Simulation summary

Formula  Symmetry  System  Functional  Remark  Result
TaVSe₅  No. 107  at 0.5 GPa  LDA  -  density of states within about 0.2 eV of the Fermi level 0.657 states/eV per atom
La₂FeAlO₆  No. 225  at 3 GPa  LAK  doubtful: the run may have ended in a false, metastable or unconverged electronic or spin state  density of states within about 0.2 eV of the Fermi level 0.711 states/eV per atom; spin polarisation near the Fermi level -50.59 %; largest spin moment on one atom 2.211 μB
InSbS₄  No. 65  at 2 GPa  PBEsol  doubtful  density of states within about 0.2 eV of the Fermi level 0.199 states/eV per atom
delta2-MoN  -  -  PBE  -  density of states within about 0.2 eV of the Fermi level 0.485 states/eV per atom; mean Fermi velocity 6.752 10⁵ m/s
Ni₃Hg₂Ga  No. 123  on the lattice of Ni3Zn2Ga  PBE  -  density of states within about 0.2 eV of the Fermi level 0.451 states/eV per atom
SnZnS2  P4mm  -  LDA (VWN)  -  density of states within about 0.2 eV of the Fermi level 0.193 states/eV per atom; mean Fermi velocity 4.310 10⁵ m/s
CrTiCN  No. 123  -  LAK  -  density of states within about 0.2 eV of the Fermi level 0.335 states/eV per atom; mean Fermi velocity 4.742 10⁵ m/s; spin polarisation near the Fermi level 41.33 %; largest spin moment on one atom 2.441 μB
NbPdGe  No. 129  on the lattice of VPdGe  r²SCAN  -  density of states within about 0.2 eV of the Fermi level 0.583 states/eV per atom
TiTaMo2  Fm-3m  -  revPBE  -  density of states within about 0.2 eV of the Fermi level 1.256 states/eV per atom; mean Fermi velocity 4.744 10⁵ m/s
In₂Ga₃Sb₅  No. 160  -  PBE+D3(BJ)  doubtful  density of states within about 0.2 eV of the Fermi level 0.026 states/eV per atom
ZrTiSi₄  No. 38  -0.5% biaxial strain in the (001) plane  PBE  -  density of states within about 0.2 eV of the Fermi level 0.234 states/eV per atom; energy relative to the unstrained cell 0.763 meV/atom; mean in-plane stress, positive in tension -1.483 GPa
Hf₄Al₂CN  No. 164  -1.6% biaxial strain in the (0001) plane  PW91  -  density of states within about 0.2 eV of the Fermi level 0.350 states/eV per atom
LaTiAl₂O₆  No. 123  -  PBE  -  density of states within about 0.2 eV of the Fermi level 0.203 states/eV per atom; spin polarisation near the Fermi level 99.98 %; largest spin moment on one atom 0.993 μB
Ag₅InSnSb  No. 25  -1.5% biaxial strain in the (001) plane  PBEsol  -  density of states within about 0.2 eV of the Fermi level 0.321 states/eV per atom; energy relative to the unstrained cell 2.371 meV/atom; mean in-plane stress, positive in tension -0.941 GPa
hcp Ta  P63/mmc  -  PBEsol  -  density of states within about 0.2 eV of the Fermi level 1.249 states/eV per atom; energy relative to the bcc structure 291.0 meV/atom
YZrPt₄  No. 216  at 15 GPa  PBEsol  -  density of states within about 0.2 eV of the Fermi level 0.571 states/eV per atom